Computed values

vdW-DF-C09 run on MgO (magnesium oxide), Ga_Mg defect, 1 in 16 (remark: doubtful: it includes the strain energy of another functional's geometry) finished: energy of substitution = 4.5 eV
SevenNet-l3i5 (machine-learned potential) run on Y6As2Sb3Bi (P-1), V_Y[0] defect (next to 2 As, 1 Bi and 3 Sb), 36-atom cell, from the pure elements finished: energy of formation = 3.8 eV
r2SCAN+rVV10 run on CuPt4Co3 (P4/mmm) finished: DOS within ~0.2 eV of E_F = 0.689 states/eV per atom, spin polarization P close to the Fermi level = -54.66 %, highest spin moment of any atom = 2.203 Bohr magnetons
DFT-PBEsol run on La2Ti2O7 (C2/m) finished: G_Hill = 25.36 GPa, modulus of elasticity (Hill average) = 69.81 GPa, Hill-averaged Poisson ratio = 0.376, polycrystalline longitudinal elastic wave velocity v_l = 5.323 km/s, transverse wave speed c_T in a polycrystalline solid = 2.370 km/s
DFT-r2SCAN run on InAg2Sr5 (Fmmm), V_In[0] defect, 32-atom cell, from the pure elements finished: energy of formation = 1.8 eV
DFT-PBEsol run on Sr4Ca6Pd3Ir (P1) finished: DOS within ~0.4 eV of E_F = 0.486 states/eV per atom, mixing energy relative to Sr2Ca3Ir2 and Sr2Ca3Pd2 in the C2/m structure = -9.883 meV atom⁻¹
DFT-r2SCAN run on Ga6Cu4La (P-6m2), Cd_Ga defect (12-fold site), 1 in 18 finished: DOS within ~0.4 eV of E_F = 0.297 states/eV per atom
r2SCAN+rVV10 run on CrCsTe2 (R-3m), (11-20) surface plane, 8.3 Å film finished: magnetic moment = 0.8 μB/atom
DFT-r2SCAN run on Sr4Ba3 (I4/mmm), (101) surface plane, 4.7 Å film finished: surface energy = 0.4 J m-2
DFT-PBEsol run on ReNa2RbO4 (I-4) finished: stiffness matrix element C44 = 20.93 GPa, frequency of the highest optical mode at Γ in the computed cell = 840.1 cm-1, Hill-averaged Poisson ratio = 0.304, polycrystalline longitudinal elastic wave velocity v_l = 3.678 km/s, transverse wave speed c_T in a polycrystalline solid = 1.952 km/s, θ_D^el = 254.4 K
vdW-DF2 run on Bi2RuZr6 (P31m), Zr_Bi[0] defect, 27-atom cell finished: DOS within ~0.4 eV of E_F = 1.032 states/eV per atom
DFT-r2SCAN run on GaAuHf4N2 (P-6m2), (11-20) surface plane, 8.0 Å film finished: average nearest-neighbor distance = 2.301 Å, film thickness measured between the outermost atomic centers = 6.882 Å, minimum distance between any two atoms = 2.078 Å
DFT-r2SCAN run on AlRh2Mg2 (P4/mbm), (100) surface plane, 6.3 Å film finished: DOS within ~0.2 eV of E_F = 0.424 states/eV per atom
r2SCAN+SOC run on Zn2Sr3Ba (C2/m), H_i[0] defect, 36-atom cell, from the pure elements (remark: doubtful: it includes the strain energy of another functional's geometry) finished: energy of formation = -0.8 eV
DFT-r2SCAN run on purple plague (AuAl2) (Fm-3m), Ni substituting for Au, 1 in 8 finished: energy of substitution = 0.1 eV
PET-OMat-S (machine-learned potential) run on Ta3TiC2Sn2 (P3m1) finished: G_Hill = 79.49 GPa, modulus of elasticity (Hill average) = 203.9 GPa, stiffness matrix element C11 = 242.2 GPa, stiffness matrix element C12 = 95.22 GPa, stiffness matrix element C13 = 116.7 GPa, stiffness matrix element C33 = 273.0 GPa
DFT (LDA) run on Cd4Mg3S6Se (Cm), As_S defect (site 2 of 6), 1 in 12 finished: total spin magnetic moment of the cell = 1 Bohr magnetons, highest spin moment of any atom = 0.554 Bohr magnetons
r2SCAN+rVV10 run on Cd4MgS3Se2 (Cm), Mn_Cd defect (next to 4 Se), 1 in 12 finished: energy of substitution = -0.5 eV
DFT (LDA) run on Y2PTe (P63/mmc), (11-20) surface plane, 10.1 Å film finished: calculated band-gap energy = 0.0 eV
HSE03 run on MgTi2Ir2, (101) film, about 11 Å thick (on the ordered crystal's own axes) finished: calculated band-gap energy = 0.0 eV
DFT-r2SCAN run on Hf3ZrC3N (Cm) finished: lattice parameter a = 5.679 Å, lattice parameter b = 3.278 Å, c = 21.46 Å
r2SCAN+SOC run on ZrSe (I41md) finished: average volume per atom = 20 Å³ per atom
DFT-HSE06 run on Ga2IrBa (P63/mmc), Pb_Ga defect, 1 in 16 finished: DOS within ~0.4 eV of E_F = 0.479 states/eV per atom
DFT-PBEsol run on TlWO4 (Cmmm) finished: reflectance (589 nm) = 24.52 %, refractive index n (λ = 589 nm) = 2.623, imaginary part of the refractive index at 589 nm = 0.879, refractive index n (λ = 193 nm) = 1.405, imaginary part of the refractive index at 193 nm = 1.037